Relaxed structures from a DFT study of C on P's site at the P core of the Lomer edge dislocation in GaP (F-43m)

They can include metastable forms and reference structures, such as a clean host or a free molecule. Learned potentials proposed many of the starting structures, and made any amorphous part.

The defect in the dipole's cell (CGa280P279, charge -1), relaxed in r2SCAN:
560
Lattice="19.1433 -19.3605 -1.9294 19.1434 19.3605 1.9258 0 0 15.4207" pbc="T T T"
Ga 19.146 -17.298 -0.002
P 17.335 -15.871 -0.002
P 21.172 -15.921 -0.002
Ga 19.654 -11.771 -0.002
Ga 23.492 -11.804 -0.002
Ga 15.907 -11.669 -0.001
Ga 12.15 -11.532 -0.001
P 25.492 -10.454 -0.002
P 21.593 -10.387 -0.002
P 10.207 -10.269 -0.001
P 14.072 -10.267 -0.001
P 17.821 -10.335 -0.002
Ga 8.296 -6.42 -0.001
Ga 12.119 -6.419 -0.001
Ga 15.868 -6.317 -0.001
Ga 19.593 -6.221 -0.002
Ga 23.454 -6.202 -0.002
Ga 27.382 -6.118 -0.002
Ga 31.319 -6.118 -0.003
P 10.207 -5.163 -0.001
P 6.46 -5.026 -0.001
P 13.954 -5.027 -0.001
P 17.654 -4.845 -0.002
P 21.47 -4.826 -0.002
P 25.359 -4.763 -0.002
P 33.343 -4.763 -0.002
P 29.351 -4.648 -0.002
Ga 8.996 -1.191 -0.001
Ga 11.418 -1.191 -0.001
Ga 5.322 -0.792 0
Ga 15.092 -0.792 -0.001
Ga 1.464 -0.714 0.001
Ga 18.95 -0.714 -0.001
Ga 22.842 -0.663 0
Ga 35.86 -0.662 -0.002
Ga 26.811 -0.532 0.01
Ga 31.891 -0.532 0.009
P 18.783 -18.648 1.926
Ga 21.392 -14.552 1.924
Ga 17.574 -14.509 1.923
P 23.404 -13.201 1.925
P 19.539 -13.141 1.924
P 15.836 -12.99 1.927
Ga 10.207 -8.976 1.919
Ga 14.062 -8.979 1.926
Ga 17.822 -8.997 1.926
Ga 21.599 -8.996 1.925
Ga 25.486 -9.021 1.925
Ga 29.351 -9.029 1.925
P 8.275 -7.709 1.926
P 12.139 -7.709 1.926
P 15.941 -7.632 1.927
P 19.689 -7.59 1.926
P 23.532 -7.609 1.925
P 27.418 -7.559 1.925
Ga 10.207 -3.884 1.927
Ga 6.577 -3.719 1.927
Ga 13.837 -3.719 1.927
Ga 17.465 -3.486 1.926
Ga 21.29 -3.449 1.926
Ga 25.235 -3.359 1.925
Ga 33.467 -3.359 1.925
Ga 29.351 -3.208 1.925
P 8.451 -2.429 1.927
P 11.963 -2.43 1.927
P 4.918 -2.131 1.928
P 15.496 -2.13 1.926
P 19.285 -2.067 1.926
P 23.148 -2.03 1.926
P 35.553 -2.03 1.924
P 27.159 -1.913 1.925
P 31.543 -1.913 1.925
Ga 7.855 1.831 1.927
Ga 12.559 1.831 1.927
Ga 3.876 2.013 1.928
Ga 16.539 2.013 1.926
Ga 20.412 2.063 1.926
Ga 24.229 2.127 1.926
Ga 34.472 2.127 1.924
Ga 27.866 2.799 1.925
Ga 30.835 2.799 1.925
P 10.207 2.985 1.927
P 5.985 3.33 1.927
P 14.429 3.33 1.927
P 18.385 3.44 1.926
P 22.223 3.489 1.926
P 25.798 3.787 1.925
P 32.903 3.787 1.925
C 29.35 4.054 1.925
Ga 8.268 7.418 1.927
Ga 12.146 7.418 1.926
Ga 16.066 7.556 1.926
Ga 19.904 7.589 1.926
Ga 23.651 7.692 1.925
Ga 27.408 7.829 1.925
P 10.207 8.884 1.927
P 14.066 8.906 1.926
P 17.965 8.973 1.926
P 21.737 9.026 1.925
P 25.486 9.093 1.925
Ga 23.69 13.044 1.925
Ga 19.964 13.14 1.926
Ga 16.104 13.158 1.927
P 18.088 14.535 1.926
P 21.903 14.516 1.926
Ga 29.351 5.164 3.554
Ga 12.116 -11.559 3.816
P 10.207 -10.265 3.848
P 14.05 -10.292 3.84
Ga 26.811 -0.532 3.841
Ga 31.891 -0.532 3.84
P 28.234 1.346 3.819
P 30.467 1.346 3.819
Ga 25.666 5.108 3.842
Ga 33.035 5.108 3.842
P 27.479 6.51 3.819
P 31.222 6.51 3.819
Ga 19.163 -17.3 3.853
P 17.361 -15.867 3.852
P 21.182 -15.92 3.853
Ga 19.652 -11.772 3.852
Ga 23.491 -11.804 3.852
Ga 15.903 -11.671 3.852
P 25.491 -10.455 3.852
P 21.591 -10.387 3.852
P 17.817 -10.336 3.854
Ga 8.297 -6.421 3.853
Ga 12.118 -6.421 3.853
Ga 15.868 -6.317 3.854
Ga 19.593 -6.221 3.853
Ga 23.454 -6.202 3.853
Ga 27.382 -6.118 3.852
Ga 31.32 -6.118 3.852
P 10.207 -5.163 3.854
P 6.461 -5.027 3.855
P 13.953 -5.028 3.854
P 17.654 -4.845 3.854
P 21.469 -4.826 3.853
P 25.359 -4.763 3.852
P 33.343 -4.763 3.851
P 29.351 -4.648 3.852
Ga 8.996 -1.191 3.855
Ga 11.418 -1.192 3.855
Ga 5.322 -0.793 3.855
Ga 15.092 -0.792 3.854
Ga 1.464 -0.714 3.855
Ga 18.95 -0.715 3.853
Ga 22.841 -0.663 3.852
Ga 35.86 -0.662 3.85
P 7.425 0.514 3.855
P 12.989 0.514 3.854
P 3.517 0.665 3.855
P 16.897 0.665 3.854
P 20.774 0.712 3.854
P 24.666 0.788 3.854
P 34.036 0.789 3.852
Ga 10.207 4.452 3.854
Ga 6.149 4.715 3.854
Ga 14.265 4.715 3.854
Ga 18.166 4.808 3.853
Ga 21.985 4.851 3.85
P 8.247 5.971 3.854
P 12.168 5.971 3.854
P 16.153 6.159 3.854
P 20.019 6.219 3.853
P 23.722 6.37 3.853
Ga 14.073 10.34 3.854
Ga 17.959 10.364 3.854
Ga 21.736 10.364 3.853
Ga 25.495 10.381 3.853
P 23.616 11.729 3.854
P 12.14 11.801 3.854
P 16.026 11.751 3.854
P 19.868 11.771 3.854
Ga 18.268 15.912 3.854
Ga 22.092 15.874 3.854
P 20.273 17.294 3.854
P 29.351 4.15 5.689
Ga 27.442 7.802 5.742
P 18.786 -18.648 5.781
Ga 21.394 -14.552 5.78
Ga 17.579 -14.507 5.78
P 23.405 -13.201 5.78
P 19.541 -13.139 5.781
P 15.833 -12.995 5.781
Ga 10.207 -8.979 5.777
Ga 14.054 -8.993 5.77
Ga 17.82 -8.998 5.781
Ga 21.597 -8.996 5.78
Ga 25.485 -9.021 5.78
Ga 29.351 -9.03 5.78
P 8.276 -7.713 5.78
P 12.138 -7.713 5.779
P 15.934 -7.641 5.777
P 19.687 -7.591 5.781
P 23.531 -7.609 5.78
P 27.418 -7.559 5.78
Ga 10.207 -3.885 5.783
Ga 6.578 -3.72 5.782
Ga 13.837 -3.72 5.782
Ga 17.464 -3.488 5.782
Ga 21.29 -3.449 5.78
Ga 25.235 -3.357 5.776
Ga 33.467 -3.357 5.776
Ga 29.351 -3.207 5.778
P 8.451 -2.431 5.782
P 11.963 -2.431 5.783
P 4.918 -2.132 5.783
P 15.496 -2.131 5.782
P 19.283 -2.068 5.781
P 23.148 -2.029 5.779
P 35.554 -2.029 5.778
P 27.16 -1.907 5.77
P 31.541 -1.907 5.769
Ga 7.857 1.831 5.782
Ga 12.557 1.831 5.782
Ga 3.882 2.013 5.783
Ga 16.532 2.013 5.781
Ga 20.394 2.06 5.78
Ga 24.187 2.126 5.778
Ga 34.514 2.126 5.777
Ga 27.719 2.588 5.766
Ga 30.982 2.588 5.766
P 10.207 2.985 5.782
P 5.988 3.33 5.782
P 14.426 3.33 5.782
P 18.376 3.44 5.781
P 22.197 3.492 5.78
P 25.765 3.777 5.772
P 32.936 3.777 5.772
Ga 8.268 7.418 5.782
Ga 12.147 7.418 5.782
Ga 16.067 7.556 5.781
Ga 19.906 7.588 5.78
Ga 23.655 7.69 5.779
P 10.207 8.884 5.782
P 14.067 8.906 5.781
P 17.967 8.972 5.781
P 21.741 9.024 5.781
P 25.508 9.069 5.767
Ga 23.69 13.044 5.781
Ga 19.964 13.14 5.781
Ga 16.104 13.158 5.781
P 18.088 14.535 5.781
P 21.903 14.516 5.782
Ga 19.165 -17.301 7.708
P 17.363 -15.867 7.708
P 21.183 -15.92 7.708
Ga 19.654 -11.771 7.709
Ga 23.492 -11.803 7.708
Ga 15.904 -11.674 7.709
Ga 12.138 -11.525 7.709
P 25.492 -10.454 7.708
P 21.592 -10.386 7.708
P 10.207 -10.261 7.709
P 14.068 -10.272 7.709
P 17.817 -10.338 7.709
Ga 8.296 -6.426 7.71
Ga 12.118 -6.426 7.709
Ga 15.862 -6.327 7.709
Ga 19.592 -6.221 7.708
Ga 23.453 -6.202 7.707
Ga 27.381 -6.119 7.707
Ga 31.32 -6.119 7.707
P 10.207 -5.167 7.709
P 6.462 -5.03 7.71
P 13.952 -5.03 7.709
P 17.649 -4.851 7.708
P 21.468 -4.826 7.708
P 25.359 -4.762 7.705
P 33.343 -4.762 7.704
P 29.351 -4.648 7.705
Ga 8.996 -1.191 7.709
Ga 11.418 -1.191 7.71
Ga 5.323 -0.793 7.71
Ga 15.09 -0.793 7.709
Ga 1.466 -0.715 7.71
Ga 18.948 -0.715 7.708
Ga 22.837 -0.666 7.707
Ga 35.864 -0.665 7.706
Ga 26.794 -0.562 7.705
Ga 31.908 -0.562 7.705
P 7.425 0.514 7.71
P 12.988 0.514 7.709
P 3.519 0.665 7.71
P 16.895 0.665 7.708
P 20.771 0.712 7.708
P 24.66 0.789 7.707
P 34.041 0.789 7.706
P 28.232 1.309 7.704
P 30.469 1.309 7.704
Ga 10.207 4.452 7.709
Ga 6.15 4.715 7.71
Ga 14.264 4.715 7.709
Ga 18.164 4.808 7.708
Ga 21.979 4.853 7.707
Ga 25.663 5.089 7.701
Ga 33.038 5.089 7.701
Ga 29.351 5.343 7.662
P 8.247 5.971 7.71
P 12.167 5.971 7.709
P 16.152 6.16 7.709
P 20.016 6.221 7.709
P 23.724 6.365 7.707
P 27.425 6.563 7.701
P 31.276 6.563 7.701
Ga 14.073 10.339 7.709
Ga 17.96 10.364 7.709
Ga 21.737 10.362 7.708
Ga 25.504 10.367 7.696
P 23.624 11.72 7.704
P 12.14 11.801 7.709
P 16.027 11.751 7.709
P 19.87 11.77 7.709
Ga 18.268 15.912 7.708
Ga 22.093 15.872 7.71
P 20.274 17.293 7.709
P 18.787 -18.648 9.636
Ga 21.394 -14.552 9.636
Ga 17.579 -14.507 9.637
P 23.405 -13.201 9.636
P 19.541 -13.139 9.636
P 15.833 -12.995 9.637
Ga 10.207 -8.979 9.642
Ga 14.053 -8.993 9.648
Ga 17.82 -8.998 9.636
Ga 21.598 -8.995 9.636
Ga 25.485 -9.02 9.636
Ga 29.351 -9.029 9.635
P 8.276 -7.713 9.64
P 12.138 -7.712 9.639
P 15.934 -7.641 9.641
P 19.688 -7.59 9.636
P 23.531 -7.607 9.636
P 27.418 -7.558 9.635
Ga 10.207 -3.886 9.636
Ga 6.578 -3.721 9.637
Ga 13.837 -3.721 9.636
Ga 17.463 -3.489 9.634
Ga 21.288 -3.45 9.635
Ga 25.23 -3.364 9.635
Ga 33.472 -3.364 9.635
Ga 29.351 -3.216 9.635
P 8.451 -2.431 9.636
P 11.963 -2.431 9.636
P 4.919 -2.132 9.637
P 15.495 -2.132 9.636
P 19.282 -2.068 9.635
P 23.146 -2.03 9.636
P 35.555 -2.03 9.634
P 27.156 -1.919 9.635
P 31.546 -1.919 9.635
Ga 7.857 1.831 9.637
Ga 12.557 1.831 9.637
Ga 3.883 2.012 9.638
Ga 16.531 2.012 9.636
Ga 20.393 2.06 9.636
Ga 24.182 2.121 9.636
Ga 34.52 2.122 9.634
Ga 27.707 2.582 9.635
Ga 30.995 2.582 9.635
P 10.207 2.985 9.637
P 5.989 3.331 9.637
P 14.425 3.33 9.637
P 18.375 3.441 9.636
P 22.195 3.492 9.636
P 25.76 3.775 9.635
P 32.941 3.775 9.635
P 29.351 4.133 9.635
Ga 8.268 7.418 9.637
Ga 12.146 7.418 9.637
Ga 16.066 7.557 9.637
Ga 19.904 7.589 9.636
Ga 23.654 7.686 9.636
Ga 27.42 7.835 9.635
P 10.207 8.885 9.637
P 14.066 8.906 9.637
P 17.965 8.973 9.637
P 21.741 9.023 9.636
P 25.489 9.089 9.636
Ga 23.696 13.034 9.635
Ga 19.966 13.139 9.636
Ga 16.105 13.158 9.636
P 18.089 14.535 9.636
P 21.908 14.509 9.636
Ga 19.163 -17.301 11.564
P 17.361 -15.868 11.564
P 21.182 -15.92 11.564
Ga 19.652 -11.772 11.565
Ga 23.491 -11.804 11.563
Ga 15.903 -11.671 11.565
Ga 12.116 -11.559 11.603
P 25.491 -10.454 11.563
P 21.591 -10.387 11.563
P 10.207 -10.265 11.571
P 14.05 -10.292 11.578
P 17.817 -10.336 11.563
Ga 8.297 -6.421 11.566
Ga 12.118 -6.421 11.565
Ga 15.868 -6.317 11.563
Ga 19.593 -6.221 11.563
Ga 23.454 -6.201 11.564
Ga 27.381 -6.119 11.564
Ga 31.32 -6.119 11.563
P 10.207 -5.163 11.565
P 6.461 -5.027 11.565
P 13.953 -5.028 11.564
P 17.654 -4.845 11.563
P 21.469 -4.825 11.564
P 25.359 -4.761 11.566
P 33.342 -4.761 11.566
P 29.351 -4.648 11.565
Ga 8.996 -1.192 11.564
Ga 11.418 -1.192 11.564
Ga 5.323 -0.793 11.565
Ga 15.091 -0.793 11.563
Ga 1.467 -0.716 11.565
Ga 18.948 -0.716 11.563
Ga 22.837 -0.666 11.564
Ga 35.864 -0.665 11.563
Ga 26.794 -0.562 11.566
Ga 31.908 -0.562 11.565
P 7.426 0.514 11.565
P 12.988 0.514 11.564
P 3.519 0.665 11.565
P 16.895 0.665 11.563
P 20.771 0.712 11.563
P 24.66 0.788 11.565
P 34.041 0.789 11.563
P 28.232 1.309 11.566
P 30.469 1.309 11.566
Ga 10.207 4.452 11.565
Ga 6.15 4.715 11.565
Ga 14.264 4.715 11.565
Ga 18.164 4.808 11.564
Ga 21.979 4.853 11.565
Ga 25.663 5.089 11.569
Ga 33.038 5.089 11.569
Ga 29.351 5.343 11.608
P 8.247 5.971 11.565
P 12.167 5.971 11.565
P 16.152 6.159 11.564
P 20.016 6.221 11.564
P 23.724 6.365 11.564
P 27.425 6.563 11.57
P 31.276 6.563 11.57
Ga 14.073 10.34 11.565
Ga 17.96 10.365 11.565
Ga 21.737 10.362 11.564
Ga 25.504 10.367 11.575
P 23.624 11.72 11.568
P 12.14 11.802 11.565
P 16.026 11.753 11.565
P 19.87 11.77 11.564
Ga 18.269 15.911 11.564
Ga 22.094 15.872 11.562
P 20.275 17.292 11.563
P 18.783 -18.648 13.491
Ga 21.392 -14.553 13.492
Ga 17.574 -14.509 13.494
P 23.404 -13.201 13.491
P 19.539 -13.141 13.492
P 15.836 -12.99 13.491
Ga 10.207 -8.976 13.499
Ga 14.062 -8.979 13.492
Ga 17.822 -8.997 13.491
Ga 21.599 -8.996 13.491
Ga 25.485 -9.021 13.491
Ga 29.351 -9.029 13.49
P 8.275 -7.709 13.493
P 12.139 -7.709 13.493
P 15.941 -7.632 13.49
P 19.689 -7.59 13.491
P 23.532 -7.609 13.491
P 27.418 -7.559 13.491
Ga 10.207 -3.884 13.492
Ga 6.577 -3.719 13.492
Ga 13.837 -3.719 13.492
Ga 17.465 -3.486 13.491
Ga 21.29 -3.449 13.491
Ga 25.235 -3.357 13.495
Ga 33.467 -3.357 13.495
Ga 29.351 -3.207 13.492
P 8.451 -2.429 13.492
P 11.963 -2.43 13.492
P 4.918 -2.131 13.493
P 15.496 -2.13 13.491
P 19.285 -2.066 13.492
P 23.148 -2.029 13.492
P 35.553 -2.029 13.491
P 27.161 -1.906 13.501
P 31.541 -1.907 13.5
Ga 7.857 1.831 13.492
Ga 12.557 1.831 13.492
Ga 3.882 2.012 13.493
Ga 16.532 2.012 13.491
Ga 20.395 2.06 13.492
Ga 24.187 2.125 13.494
Ga 34.514 2.126 13.492
Ga 27.72 2.589 13.504
Ga 30.982 2.588 13.504
P 10.207 2.985 13.492
P 5.988 3.33 13.492
P 14.426 3.33 13.492
P 18.376 3.44 13.492
P 22.197 3.492 13.492
P 25.765 3.777 13.498
P 32.936 3.777 13.498
Ga 8.268 7.418 13.493
Ga 12.147 7.418 13.492
Ga 16.067 7.557 13.492
Ga 19.906 7.588 13.493
Ga 23.655 7.69 13.492
Ga 27.442 7.802 13.529
P 10.207 8.885 13.492
P 14.067 8.906 13.492
P 17.967 8.973 13.492
P 21.741 9.024 13.49
P 25.507 9.069 13.505
Ga 23.689 13.044 13.49
Ga 19.964 13.14 13.491
Ga 16.104 13.159 13.493
P 18.088 14.535 13.492
P 21.903 14.516 13.491
P 29.351 4.15 13.581
P 7.425 0.514 15.42
P 12.989 0.514 15.419
P 3.517 0.665 15.421
P 16.897 0.665 15.419
P 20.775 0.713 15.419
P 24.666 0.788 15.418
P 34.036 0.788 15.417
Ga 10.207 4.452 15.42
Ga 6.149 4.715 15.42
Ga 14.265 4.714 15.42
Ga 18.166 4.808 15.42
Ga 21.984 4.851 15.422
Ga 25.666 5.108 15.428
Ga 33.035 5.108 15.428
P 8.246 5.971 15.42
P 12.168 5.971 15.42
P 16.153 6.159 15.42
P 20.019 6.219 15.42
P 23.722 6.37 15.418
Ga 14.073 10.339 15.42
Ga 17.959 10.364 15.42
Ga 21.736 10.364 15.418
Ga 25.495 10.381 15.418
P 23.616 11.729 15.417
P 12.14 11.801 15.42
P 16.026 11.751 15.42
P 19.868 11.771 15.419
Ga 18.268 15.912 15.42
Ga 22.092 15.874 15.419
P 20.273 17.294 15.419
P 28.235 1.346 15.451
P 30.467 1.346 15.451
P 27.479 6.51 15.452
P 31.222 6.51 15.451
Ga 29.35 5.164 15.717
